DFT results

Tl₂Pt₂O₇ (Fd3̄m), (110) surface plane by r²SCAN+rVV10 -> χ (semilocal DFT) 5.06 eV, ionization potential (semilocal DFT) 6.15 eV
Zr₄RuPd (I422), (332) surface plane by r2SCAN meta-GGA -> vacuum work function 3.81 eV
Li₂MnZrO₄ (I4̄m2) by r²SCAN+U -> enthalpy of formation -2.75 eV per atom
CeIrZn₂ (Cmcm), (010) surface plane by r2SCAN meta-GGA (remark: on (010), with the saddle 0.35 eV below the gas) -> E_a(N₂(g) dissociative adsorption, r2SCAN) 0.00 eV
Ti4O (R-3), (0001) surface, slab: large by RPBE -> RPBE adsorption energy of CO -2.987 eV
YInSe₂ (R3̄m) by r²SCAN+rVV10 -> incompressibility 43 GPa
UC₅O₆N₂H₂ (C2/c) by r²SCAN+rVV10 -> exfoliation energy excluding the vdW contribution 3.1 meV/Å²
SnIrO₄ (Cmmm), (100) surface plane by r2SCAN meta-GGA -> non-dissociative H₂ adsorption energy with the r2SCAN functional -0.12 eV
MgMoN₂ (P6₃/mmc) by a fit to the RPA's screening (on r²SCAN's bands) -> range-separation parameter 1.50 Å⁻¹
YHf₂N₃ (P3̄m1) by r2SCAN meta-GGA -> density ρ 10.88 g/cc, energy above the convex hull of competing phases 17 meV per atom, cohesive energy (E_coh) 7.18 eV per atom, D(E_F) 0.25 per eV per atom
Cu₉Si₂O₈(NO₃) (P1) by TASK -> computed TASK lowest direct band gap minus fundamental band gap 0.16 eV
6-MnP₄, (001) surface plane, non-spin-polarized by r2SCAN meta-GGA -> vacuum work function 5.34 eV
CaNiSi₂O₆ (C2/c) by HSE06, on the structure from r²SCAN+U, of the electrons alone, at long wavelengths -> refractive index n 1.740, n_max − n_min 0.037; vs experiment: refractive index 1.7742 (clinopyroxene, at 589 nm, greatest principal value)
Sc₆Mg₂N (Fm3̄m), neutral N vacancy defect, N-rich by r2SCAN meta-GGA -> defect formation energy 4.76 eV
Ga₂MoO₆ (Pbcn) by r²SCAN+rVV10 -> density ρ 6.05 g/cc, energy above the convex hull of competing phases 34 meV per atom, cohesive energy (E_coh) 5.33 eV per atom
Nb₃Ge₂ (P6₃/mcm) by r2SCAN meta-GGA -> enthalpy of formation -0.51 eV per atom
NiTiTeO₆ (P4₂nm) by r²SCAN+U -> enthalpy of formation -1.94 eV per atom
Cd3Ta2O8 (C2/c) by HSE06 hybrid DFT -> computed minimum direct band gap 4.17 eV
SnSb2Te4 (R-3m) by r²SCAN+rVV10 -> minimum anti-site pair energy 0.19 eV
InGa₂P₃ (Cc) by r²SCAN+rVV10 -> enthalpy of formation -0.44 eV per atom
2H-AgAlO₂ by r²SCAN+rVV10 -> incompressibility 180 GPa
Ca₇SnGe₁₆O₄₀ (C2) by HSE06 hybrid DFT -> computed VBM–CBM gap 3.23 eV
Co₃Pd₅ (Cmmm) by r2SCAN meta-GGA -> incompressibility 177 GPa
ZrMnGe (Pnma), (112) surface by r2SCAN meta-GGA -> E_surf 1.75 J/m2
Ti₃Ga₂N (P4₁32) by r2SCAN meta-GGA -> mean E_vac for a set of vacancies 1.94 eV
ZnNi₉O₁₀ (P1̄) by r²SCAN+U -> G-modulus 104 GPa, Young's modulus E 267 GPa
LaGa₂ (P6/mmm), (101̄2) surface plane by r2SCAN meta-GGA -> E_surf 1.25 J/m2
Ca₅Al₂Sb₆ (Pbam), (041) surface plane by r2SCAN meta-GGA -> E_surf 0.60 J/m2
ordered Sc₀.₂₅Ga₀.₇₅N (Cm), interstitial Sc by a hydrogen-like model (on r²SCAN's band mass) (remark: a hydrogen-like estimate) -> donor ionization energy 0.03 eV
Sc₆ReSb₂ (P6̄2m) by r²SCAN+rVV10 -> density ρ 5.77 g/cc, energy above the convex hull of competing phases -13 meV per atom, cohesive energy (E_coh) 5.00 eV per atom, D(E_F) 0.48 per eV per atom
Be₂GeSiN₄ (I4̄), Bi at the Si position by r²SCAN, against HSE06's band edges -> donor ionization energy 1.72 eV, E_A − E_V 3.98 eV, depth ΔE of the deepest defect level from the closer of E_c and E_v 1.72 eV
Cu₂NiO₃ (Pmmn), (100) surface plane, slab: large by r2SCAN meta-GGA -> r²SCAN adsorption energy of H -0.86 eV